Simulation summary

willemite-II Si3N4, +1.5% uniaxial strain along [001] | HSE06@PBE | computed electronic band gap: 5.5 eV; vs experimental value: unstrained Si3N4 (amorphous): band gap = 5.0 eV (stoichiometric)
CoCu (P-6m2), +0.75% biaxial strain in the (10-10) plane | r2SCAN meta-GGA | computed electronic band gap: 0.0 eV
GeSb2Se2Te2, sheet, -0.75% uniaxial strain along a shortest lattice vector | rVV10 | computed electronic band gap: 0.4 eV
LaPrCl6 (P-6), +0.8% biaxial strain in the (0001) plane | r2SCAN meta-GGA | computed electronic band gap: 1.2 eV
ordered Ba0.5Sr0.5ZrO3 (Pmm2) | SCAN | computed electronic band gap: 3.8 eV
Zr3VN4 (Pm-3m), +0.5% biaxial strain in the (001) plane | DFT (PBEsol) | computed electronic band gap: 0.0 eV
ordered Mg0.5Hg0.25Zn0.25S (P4mm) | DFT (PBEsol) | computed electronic band gap: 0.0 eV
wurtzite GaN (P6_3mc), +1.5% biaxial strain in the (0001) plane | PBE0@PBE | computed electronic band gap: 3.4 eV; vs experimental value: unstrained GaN (P63mc): band gap = 3.4 eV (bulk)